When Mo thermal ALD on Mo(110) with MoOCl3 as the precursor and CH3CH(CH3)OH as the co-reactant (doses: 10 Pa for 2 s then 100 Pa for 10 s, with 5 s purges) is calculated with a mean-field microkinetic model on RPBE//rev-vdW-DF2 (worse than guessing on published processes) (remark: this model missed its lab check; saturation is unsure, as dense layers rebuild the surface; etching; that may be false, as this functional puts deposition too far uphill; etching may be this functional's error), the net Mo growth per cycle (400 °C) is -2.0 atoms/nm².

We ran a mean-field microkinetic model on RPBE//rev-vdW-DF2 (worse than guessing on published processes) on thermal ALD of MoSi2 on Si-terminated tetragonal MoSi2(112) from MoF6, then Si3H8 (doses: 10 Pa for 2 s then 100 Pa for 10 s, with 5 s purges) (remark: this model missed its lab check; some by-products' volatility is assumed; saturation is unsure, as dense layers rebuild the surface; no growth of MoSi2, with solid MoF3 favoured; that may be false, as this functional puts deposition too far uphill) and found that its net Mo growth per cycle (400 °C) is 0.00 atoms/nm² and its net Si growth per cycle (400 °C) is 0.00 atoms/nm².

When thermal AB-cycle ALD of Mo3Si (A = MoF5, B = SiH4) on Si-terminated Mo3Si(110) (doses: 10 Pa for 2 s then 100 Pa for 10 s, with 5 s purges) is calculated with a mean-field microkinetic model on optB88-vdW//rev-vdW-DF2 (worse than guessing on published processes) (remark: this model missed its lab check; growth from the precursor alone may be false; some by-products' volatility is assumed; saturation is unsure, as dense layers rebuild the surface; self-limited growth, off the film's composition; the amount may depend on the film's assumed reach; the outcome rests on a by-product's vapour pressure, which is very unsure), the net Mo growth per cycle (200 °C) is 18 atoms/nm² and the net Si growth per cycle (200 °C) is 35 atoms/nm².